Simulation summary

| Crystal | Symmetry | System | Functional | Trapping energy E_trap [eV] | Energy level below the conduction band minimum [eV] | Lattice deformation energy [eV] | Hopping activation energy Ea [eV] |
|---|---|---|---|---|---|---|---|
| tetragonal zircon BiVO4 | I41/amd | self-trapped electron | DFT (r2SCAN) | 0.47 | 1.04 | 0.57 | 0.17 |